Simulation summary

When a two-dimensional structure of BiInSe3 is calculated with DFT-PBEsol, the a-axis lattice constant is 4.025 Å, the nearest-neighbor distance averaged over all atoms is 2.779 Å, the distance between the outermost atomic planes is 6.650 Å, the minimum first-shell distance around Se is 2.662 Å and the maximum first-shell Se–neighbour separation r_max is 3.045 Å.
We ran DFT-PBEsol on hafnium zirconate (HfZrO4) (space group Cmmm) (+1% uniaxial strain along [100]) and found that its a-axis lattice constant is 6.896 Å, its lattice constant b is 6.846 Å, its c-axis length is 3.209 Å, its theoretical density is 7.315 g/cm^3, its nearest-neighbor distance averaged over all atoms is 2.087 Å and its minimum first-shell distance around Hf is 2.079 Å.
We ran DFT-PBE on CuPt-ordered InGaP2 (space group R3m) and found that its a-axis lattice constant is 4.053 Å, its c-axis length is 19.93 Å, its theoretical density is 4.331 g/cm^3, its nearest-neighbor distance averaged over all atoms is 2.434 Å, its minimum first-shell distance around Ga is 2.377 Å and its maximum first-shell Ga–neighbour separation r_max is 2.454 Å.
We ran DFT-PBEsol on Ce2NiSi3 (space group P-6m2) and found that its a-axis lattice constant is 4.032 Å, its c-axis length is 7.880 Å, its theoretical density is 6.335 g/cm^3, its nearest-neighbor distance averaged over all atoms is 2.554 Å, its minimum first-shell distance around Ce is 3.005 Å and its maximum first-shell Ce–neighbour separation r_max is 3.094 Å.
We ran DFT-r2SCAN on Zn2SSe (space group P3m1) (+2% biaxial strain in the (11-20) plane) and found that its a-axis lattice constant is 3.951 Å, its c-axis length is 19.56 Å, its theoretical density is 4.636 g/cm^3, its nearest-neighbor distance averaged over all atoms is 2.389 Å, its minimum first-shell distance around Se is 2.435 Å and its maximum first-shell Se–neighbour separation r_max is 2.489 Å.
We ran DFT (LDA) on Ba2BiTaO6 (space group I4/m) (-1.2% uniaxial strain along [001]) and found that its a-axis lattice constant is 5.950 Å, its c-axis length is 8.481 Å, its theoretical density is 8.412 g/cm^3, its nearest-neighbor distance averaged over all atoms is 2.148 Å, its minimum first-shell distance around Ba is 2.697 Å and its maximum first-shell Ba–neighbour separation r_max is 2.979 Å.
When In2PAs (space group R3m) is calculated with DFT-PBE, the a-axis lattice constant is 4.293 Å, the c-axis length is 42.09 Å, the theoretical density is 4.976 g/cm^3 and the nearest-neighbor distance averaged over all atoms is 2.612 Å.
We ran DFT-PBEsol on Co5Ag2Cu (space group P3m1) (-0.75% biaxial strain in the (0001) plane) and found that its a-axis lattice constant is 2.564 Å, its c-axis length is 16.97 Å, its theoretical density is 9.863 g/cm^3, its nearest-neighbor distance averaged over all atoms is 2.472 Å, its minimum first-shell distance around Co is 2.391 Å and its maximum first-shell Co–neighbour separation r_max is 2.747 Å.
When CrMn3O8 (space group C2/m) (-0.8% uniaxial strain along [001]) is calculated with DFT-PBE, the a-axis lattice constant is 8.936 Å, the lattice constant b is 5.768 Å, the c-axis length is 4.396 Å, the theoretical density is 5.053 g/cm^3, the nearest-neighbor distance averaged over all atoms is 1.892 Å and the minimum first-shell distance around Cr is 1.901 Å.
We ran DFT-PBE on CaVS3 (space group P4mm) (spins ferromagnetic) and found that its a-axis lattice constant is 4.447 Å, its c-axis length is 5.719 Å, its theoretical density is 2.749 g/cm^3 and its nearest-neighbor distance averaged over all atoms is 2.371 Å.
We ran DFT-PBE on Pb2ZrHfO6 (space group P4mm) and found that its a-axis lattice constant is 4.155 Å, its c-axis length is 8.534 Å, its theoretical density is 8.792 g/cm^3, its nearest-neighbor distance averaged over all atoms is 2.153 Å, its minimum first-shell distance around O is 1.979 Å and its maximum first-shell O–neighbour separation r_max is 2.253 Å.
When Si4GeSn3 (space group P2) (+3% uniaxial strain along [010]) is calculated with DFT-r2SCAN, the a-axis lattice constant is 5.814 Å, the lattice constant b is 6.097 Å, the c-axis length is 5.828 Å, the theoretical density is 4.349 g/cm^3, the nearest-neighbor distance averaged over all atoms is 2.498 Å and the minimum first-shell distance around Ge is 2.475 Å.
When Pt2NiCd (space group C2/m) is calculated with DFT (LDA), the a-axis lattice constant is 9.057 Å, the lattice constant b is 2.770 Å, the c-axis length is 4.715 Å, the theoretical density is 16.12 g/cm^3, the nearest-neighbor distance averaged over all atoms is 2.656 Å and the angle β between the conventional lattice vectors a and c is 102.2 °.
We ran DFT-PBE on SnSi3Ge4 (space group Cm) and found that its a-axis lattice constant is 13.35 Å, its lattice constant b is 8.090 Å, its c-axis length is 9.671 Å, its theoretical density is 4.329 g/cm^3, its nearest-neighbor distance averaged over all atoms is 2.450 Å and its angle β between the conventional lattice vectors a and c is 133.5 °.
We ran DFT-PBE on Ga4B3P7 (space group Cm) (+3% uniaxial strain along [001]) and found that its a-axis lattice constant is 15.86 Å, its lattice constant b is 3.552 Å, its c-axis length is 9.093 Å, its theoretical density is 3.725 g/cm^3, its nearest-neighbor distance averaged over all atoms is 2.128 Å and its minimum first-shell distance around Ga is 2.294 Å.
We ran DFT-r2SCAN on TaNb3VN5 (space group Cm) (-2.4% biaxial strain in the (001) plane) and found that its a-axis lattice constant is 7.411 Å, its lattice constant b is 2.849 Å, its c-axis length is 9.991 Å, its theoretical density is 9.559 g/cm^3, its nearest-neighbor distance averaged over all atoms is 2.138 Å and its minimum first-shell distance around Nb is 2.132 Å.